Computed values

gaseous Co(CO)2(NO)(PH3), name: dicarbonyl(nitrosyl)(phosphine)cobalt | ωB97M-V without VV10//ωB97X-D3(BJ) (remark: not checked against measurements; spin-contaminated) | isotropic static electronic polarizability: 15.6 Å3
RuO(CH2CHCHCH2)/Ru(0001) adsorption system | optB88-vdW//rev-vdW-DF2 (remark: the same calculation in rev-vdW-DF2 missed its lab check) | formation energy taking Ru(s), CH4(g), H2O(g) and H2(g) as the reference states: 3.34 eV
the aqueous conversion of [Cu(C5HF6O2)(H2O)2] (distorted tetrahedral, singlet, ligand bound by 2 carbonyl O) to [Cu(C5HF6O2)(H2O)3] (seesaw, singlet, ligand bound by 1 carbonyl O), balanced by liquid water; ligand, in any protonation state: hexafluoroacetylacetonate | PBE0-D3(BJ)/SMD//B3LYP-D4 with no outer waters (remark: not checked against measurements) | ΔG°(25 °C): 21.5 kJ/mol
gadolinium and tantalum co-doped ZrO2, antipolar orthorhombic phase (Pbca), at 6.25% and 6.25% of cation sites, respectively, zero stress, one Zr28Gd2Ta2O64 special quasirandom structure (SQS) | GGA-PBEsol (remark: not checked against measurements) | shortest lattice parameter of the pseudocubic cell: 5.037 Å | pseudocubic lattice parameter b_pc, with a_pc ≤ b_pc ≤ c_pc: 5.085 Å | length of the longest pseudocubic cell edge: 5.254 Å